[LAK on r²SCAN geometries] amorphous indium zinc oxide with an atomic In:Zn ratio of 1:5, Zn atom (bonded to 5 O; to 4 O without the defect; 2.41 Å from the defect) at interstitial H (charge +1; as a hydroxyl; nearest metals Zn at 2.4 Å, Zn at 2.4 Å, Zn at 2.5 Å, Zn at 2.8 Å and Zn at 2.8 Å) (remark: such values missed their lab check; a learned potential made the glass): ⁶⁷Zn quadrupole coupling C_Q (eQV_zz/h) = -12.0 MHz
[r²SCAN+rVV10] perovskite-type BaZrO3 incorporating 1 Y on the Zr sublattice and 1 H in the interstices per 8 formula units, lowest-energy configuration found, zero stress, space group P1, pseudocubic axes with a ≤ b ≤ c (remark: not checked against measurements; the cell is polar, so this may be a frozen ferroelectric's response; includes local shifts around the defects): ionic polarization calculated from formal charges = 2.1 μC cm⁻²
[PBEsol ΔSCF on r²SCAN+rVV10 geometries] adsorbate-free Co (0001) facet, surface Co atom (bonded to 9 Co, and to Cl and Ti of the adsorbate; 0.1 Å above the adsorbate-free surface's top heavy atom; one of 2 alike) beside the adsorbed product of the step TiCl3* → TiCl2* + Cl* (earlier: TiCl4 dissociates at its bond to Cl), surface coverage 1.19 nm⁻² (remark: its lab check passed, but had no case like this; its calibration, in a metal, may not carry over; the product may have lower forms; about the mean of a spin-split line): binding energy of the Co 2p3/2 photoemission line (zero at the Fermi level, calibrated using one measured line) = 778.21 eV
[r²SCAN + a Boltzmann size-effect model] delafossite platinum cobaltate, single-crystalline, (10-10) top surface, I ∥ [-12-10], specularity parameter p = 0 at all surfaces (remark: not checked against measurements; its bulk resistivity comes from a calculation that missed its lab check): resistivity of a 5 nm wide square wire at 295 K = 9.52 uOhm cm, resistivity of a 10 nm wide square wire at 295 K = 6.34 uOhm cm, resistivity of a 20 nm wide square wire at 295 K = 4.60 uOhm cm
[DD-PBE0 on HSE06 geometries] w-aluminum nitride, Ga-Li pair (Ga_Al–Li_Al), charge -1, spin 1/2, about Cs symmetry, nucleus: Ga with 4 N at 1.92 to 1.97 Å, part of the defect, 1.93 Å from the atom with the most spin (remark: the isotropic part lacks core polarization): ⁶⁹Ga isotropic hyperfine coupling = -89.9 MHz, ⁶⁹Ga anisotropic hyperfine parameter b (A∥ = a + 2b) = -0.55 MHz
[rev-vdW-DF2] SiH2CH3 adsorbed on Si-terminated TaSi2(10-12) precovered with 7.9 CH3 per nm², 1.53 nm² cell (remark: the surface itself rearranges; the layer rearranges into a higher form than its reference, and a lower one may exist; an adsorbed state may be short-lived; the layer has a lower arrangement that the search missed): shortest Si-Si bond length at the adsorbate/surface interface = 2.33 Å, shortest Si-Ta distance (adsorbate Si, surface Ta) = 2.82 Å, shortest H-Ta distance (adsorbate H, surface Ta) = 1.95 Å, longest C–H bond in the adsorbed species = 1.10 Å, carbon–silicon bond length in the adsorbate = 1.89 Å, longest Si–H bond in the adsorbed species = 1.62 Å
[HISS + one-dimensional multiphonon theory with HSE06 coupling] 4H-silicon carbide, S-N pair (S_C–N_i), hexagonal C site, spin moment 0 μB in charge state +1 and 1 μB in charge state 0, metastable in charge state 0 (remark: one charge is never the lowest (negative U); from an extrapolated curve; near or past the s-wave limit, so it only shows fast capture; such values missed their lab check badly, and real capture can be far faster): σ_n (direct multiphonon, 300 K, q = +1) = 2.6e-13 cm²
[PBEsol on HSE06 geometries] a-Al2O3/a-SiO2 stack, O vacancy (charge -2; 5.2 Å into the amorphous Al2O3 from the interface; nearest its centre are Al at 1.6 Å, Al at 1.8 Å and Al at 2.2 Å) in a stack (remark: atoms' shifts narrowly missed their lab check; one small model of the interface): defect-induced initial-state Al 2p CLS of a single atom at 3.2 Å from the centre of the defect = -0.63 eV, defect-induced initial-state Al 2p CLS of a single atom at 3.3 Å from the centre of the defect = -0.54 eV, defect-induced initial-state O 1s CLS of a single atom at 3.4 Å from the centre of the defect = -0.87 eV, defect-induced initial-state O 1s CLS of a single atom at 3.5 Å from the centre of the defect = -1.22 eV